Computed values

* IrWO₅ [Amm2]: GGA-PBEsol average DOS within approximately ±0.2 eV of the Fermi level 0.250 states/eV per atom, G_VRH 90.38 GPa, E_Hill 239.1 GPa, polycrystalline Poisson's ratio ν (Hill average) 0.323, speed of sound (longitudinal, polycrystalline) 6.453 km/s, S-wave velocity of the polycrystalline material 3.301 km/s
* Zr4HfC2N3 [I4/mmm]: GGA-PBEsol average DOS within approximately ±0.2 eV of the Fermi level 0.259 states/eV per atom
* NbTa₂C₂Si [P3̄m1], using the ZrTa₂C₂Si cell parameters: GGA-PBEsol average DOS within approximately ±0.2 eV of the Fermi level 0.582 states/eV per atom
* TaNb₂N₃ [Cm]: revTPSS average DOS within approximately ±0.2 eV of the Fermi level 0.073 states/eV per atom
* BaTaO₃ [Pm3̄m], +2% (111) biaxial strain: GGA-PBEsol average DOS within approximately ±0.2 eV of the Fermi level 0.235 states/eV per atom, E(ε) − E(0) 9.526 meV/atom, average in-plane stress (tensile positive) 5.872 GPa
* TaWS4, sheet, +3% biaxial strain in its plane: GGA-PBE average DOS within approximately ±0.2 eV of the Fermi level 0.366 states/eV per atom
* CoFe [P6̄m2]: r²SCAN (remark: doubtful) average DOS within approximately ±0.2 eV of the Fermi level 1.776 states/eV per atom, mean magnitude of the group velocity on the Fermi surface 2.464 10⁵ m/s
* Au₃Ag₃Sn₂ [Amm2], -3.6% equibiaxial strain in (001), other strain components zero: GGA-PBE (remark: doubtful) average DOS within approximately ±0.2 eV of the Fermi level 0.281 states/eV per atom, E(ε) − E(0) 33.71 meV/atom